First-principles data

gaseous CrS⁺, quartet, cation of: chromium monosulfide
functional: ωB97X-D3(BJ)
Cr-S distance: 2.106 Å